Relaxed structures from a DFT study of the etch step Cl2(g) → 2 Cl (each on 1 Cu), with the surface's Cu-Cu formed, and Cu-Cu and Cu-Cu parted (Cl2 breaking its Cl-Cl bond) on bare Cu2O(111)

They can include metastable forms, forms that only their symmetry keeps from distorting, and reference structures, such as a clean host or a free molecule. Many lattices were held, and may come from another functional. Learned potentials proposed many of the starting structures, and made any amorphous part.

A slab (2 Cl, 64 Cu and 32 O atoms), relaxed in r2SCAN+rVV10 with the first 48 atoms held:
98
Lattice="11.9648 0 0 -5.9824 10.3618 0 0 0 25" pbc="T T F"
O 3.5 1.739 6
O 9.482 1.739 6
O 0.509 6.92 6
O 6.491 6.92 6
Cu -1.04 2.603 6.627
Cu 4.942 2.603 6.627
Cu -4.031 7.784 6.627
Cu 1.951 7.784 6.627
Cu 3.378 0.077 6.687
Cu 9.361 0.077 6.687
Cu 2.124 2.662 6.716
Cu 8.107 2.662 6.716
Cu 0.387 5.258 6.687
Cu 6.369 5.258 6.687
Cu -0.867 7.843 6.716
Cu 5.116 7.843 6.716
O 0.505 3.472 7.111
O 6.487 3.472 7.111
O -2.486 8.653 7.111
O 3.496 8.653 7.111
Cu -2.011 4.684 7.224
Cu 3.971 4.684 7.224
Cu -5.002 9.865 7.224
Cu 0.98 9.865 7.224
O -0.15 0.395 8.472
O 5.833 0.395 8.472
O -3.141 5.576 8.472
O 2.841 5.576 8.472
Cu 0.05 3.676 8.914
Cu 6.032 3.676 8.914
Cu -2.941 8.857 8.914
Cu 3.041 8.857 8.914
Cu 1.334 1.229 9.211
Cu 4.325 1.218 9.158
Cu 7.316 1.229 9.211
Cu 10.307 1.218 9.158
Cu -1.658 6.41 9.211
Cu 1.334 6.399 9.158
Cu 4.325 6.41 9.211
Cu 7.316 6.399 9.158
Cu 2.772 3.872 9.252
Cu 8.754 3.872 9.252
Cu -0.219 9.053 9.252
Cu 5.763 9.053 9.252
O 2.842 2.11 9.836
O 8.824 2.11 9.836
O -0.149 7.291 9.836
O 5.833 7.291 9.836
O 5.733 3.93 10.736
O 2.722 8.85 10.742
O -3.187 9.09 10.745
O -0.178 3.743 10.762
Cu -1.672 4.699 11.302
Cu 1.292 9.89 11.303
Cu -0.226 2.014 11.448
Cu 5.779 2.216 11.448
Cu 7.262 4.778 11.36
Cu -3.171 7.369 11.449
Cu 4.225 9.709 11.436
Cu -1.685 9.97 11.396
Cu 1.314 4.597 11.521
Cu 4.233 4.729 11.524
Cu 2.752 7.128 11.494
Cu -4.714 9.86 11.455
Cu 3.015 2.166 11.641
Cu 8.776 1.819 11.653
Cu -0.258 7.009 11.657
Cu 5.82 7.257 11.663
O 5.817 0.466 12.025
O -3.162 5.603 11.98
O 11.684 0.275 12.101
O 2.735 5.467 12.268
O 3.131 2.262 13.439
O 8.7 1.459 13.469
Cu 9.008 4.439 13.466
O -0.459 6.645 13.473
O 5.889 7.283 13.494
Cu 0.051 9.609 13.462
Cu 1.416 2.898 13.699
Cu -4.531 8.262 13.705
Cu 4.698 3.106 13.824
Cu 6.134 5.498 13.837
Cu -1.732 7.942 13.784
Cu 4.164 7.889 13.765
Cu 7.426 2.689 13.92
Cu -0.466 4.859 13.91
Cu 1.087 7.526 13.94
Cu 2.535 10.03 13.903
Cu 5.413 10.307 13.92
Cu 3.007 0.483 14.032
Cu 10.218 2.396 13.972
O -3.034 9.047 14.299
O 6.197 3.836 14.503
O 2.57 8.332 14.501
O -0.203 3.174 14.552
Cu 0.619 1.56 15.551
Cl 5.04 10.339 16.024
Cl 2.632 1.248 16.287

A slab (2 Cl, 64 Cu and 32 O atoms), relaxed in r2SCAN+rVV10 with the first 48 atoms held:
98
Lattice="11.9648 0 0 -5.9824 10.3618 0 0 0 25" pbc="T T F"
O 3.5 1.739 6
O 9.482 1.739 6
O 0.509 6.92 6
O 6.491 6.92 6
Cu -1.04 2.603 6.627
Cu 4.942 2.603 6.627
Cu -4.031 7.784 6.627
Cu 1.951 7.784 6.627
Cu 3.378 0.077 6.687
Cu 9.361 0.077 6.687
Cu 2.124 2.662 6.716
Cu 8.107 2.662 6.716
Cu 0.387 5.258 6.687
Cu 6.369 5.258 6.687
Cu -0.867 7.843 6.716
Cu 5.116 7.843 6.716
O 0.505 3.472 7.111
O 6.487 3.472 7.111
O -2.486 8.653 7.111
O 3.496 8.653 7.111
Cu -2.011 4.684 7.224
Cu 3.971 4.684 7.224
Cu -5.002 9.865 7.224
Cu 0.98 9.865 7.224
O -0.15 0.395 8.472
O 5.833 0.395 8.472
O -3.141 5.576 8.472
O 2.841 5.576 8.472
Cu 0.05 3.676 8.914
Cu 6.032 3.676 8.914
Cu -2.941 8.857 8.914
Cu 3.041 8.857 8.914
Cu 1.334 1.229 9.211
Cu 4.325 1.218 9.158
Cu 7.316 1.229 9.211
Cu 10.307 1.218 9.158
Cu -1.658 6.41 9.211
Cu 1.334 6.399 9.158
Cu 4.325 6.41 9.211
Cu 7.316 6.399 9.158
Cu 2.772 3.872 9.252
Cu 8.754 3.872 9.252
Cu -0.219 9.053 9.252
Cu 5.763 9.053 9.252
O 2.842 2.11 9.836
O 8.824 2.11 9.836
O -0.149 7.291 9.836
O 5.833 7.291 9.836
O -0.261 3.78 10.736
O 5.735 3.786 10.736
O -3.241 8.969 10.736
O 2.73 8.962 10.736
Cu -1.752 4.729 11.291
Cu 1.239 9.911 11.294
Cu -0.239 2.07 11.449
Cu 1.258 4.624 11.368
Cu 4.254 4.649 11.437
Cu 7.215 4.691 11.392
Cu 2.753 7.252 11.447
Cu -4.721 9.832 11.438
Cu 4.25 9.802 11.371
Cu -1.761 9.875 11.389
Cu 5.733 2.072 11.455
Cu -3.239 7.254 11.455
Cu 8.739 1.778 11.668
Cu 2.771 1.99 11.664
Cu -0.236 6.958 11.668
Cu 5.762 7.176 11.664
O 5.722 0.341 12.086
O 11.702 0.323 12.057
O 2.729 5.504 12.051
O 8.716 5.523 12.085
Cu 8.99 4.099 13.335
Cu 0.01 9.276 13.332
O 8.573 1.228 13.458
O 2.748 1.9 13.49
O -0.397 6.404 13.458
O 5.742 7.082 13.488
Cu 2.876 0.091 13.76
Cu 7.237 2.461 13.767
Cu 4.292 2.879 13.814
Cu 5.857 5.275 13.761
Cu -1.735 7.635 13.772
Cu 7.287 8.058 13.827
Cu 2.836 5.11 13.855
Cu 5.827 10.285 13.861
Cu 1.088 2.494 14.029
Cu -0.569 4.646 13.975
Cu 4.083 7.678 14.027
Cu 2.418 9.831 13.966
Cu 10.064 2.115 14.072
Cu 1.094 7.295 14.068
O 5.915 3.551 14.256
O -3.051 8.73 14.261
O -0.498 3.011 14.711
O 2.493 8.197 14.702
Cl 2.81 4.377 15.802
Cl 5.8 9.505 15.792
